Calculated properties

## CsZn2ScBr8 [R-3, No. 148]
r2SCAN+rVV10 shifted to the HSE06 gap results
refractive index at 589 nm (across c): 1.96
refractive index at 589 nm (along c): 1.97

## Zn3(OH)2F4 [Pnnm, No. 58]
r2SCAN shifted to the HSE06 gap results
refractive index at 589 nm (along a): 1.57
refractive index at 589 nm (along b): 1.59
refractive index at 589 nm (along c): 1.58

## Ba2Ag3US6 [C2/m, No. 12]
r2SCAN+rVV10 shifted to the HSE06 gap results
refractive index at 589 nm (at 4° from b): 3.01
refractive index at 589 nm (at 14° from a): 3.24
refractive index at 589 nm (at 37° from c): 3.54

## Ca3PBr3 [P21/m, No. 11]
r2SCAN+rVV10 shifted to the HSE06 gap results
refractive index at 589 nm (at 21° from a): 2.14
refractive index at 589 nm (at 24° from c): 2.16
refractive index at 589 nm (along b): 2.20

## Cs2Np2(PO4)F7 [P21/c]
r2SCAN shifted to the HSE06 gap results
refractive index at 589 nm (at 32° from c): 1.65
refractive index at 589 nm (along b): 1.66
refractive index at 589 nm (at 54° from a): 1.67

## Mg2Si2As3P [C2, No. 5]
r2SCAN shifted to the HSE06 gap results
refractive index at 589 nm (along b): 3.20
refractive index at 589 nm (along c): 3.20
refractive index at 589 nm (perpendicular to the bc plane): 3.28

## CuFe2Rh3S8 [R3m]
r2SCAN shifted to the HSE06 gap results
refractive index at 589 nm (across c): 3.93
refractive index at 589 nm (along c): 3.05

## Cs3BaPb2F9 [P-3m1, No. 164]
r2SCAN shifted to the HSE06 gap results
refractive index at 589 nm (across c): 1.62
refractive index at 589 nm (along c): 1.63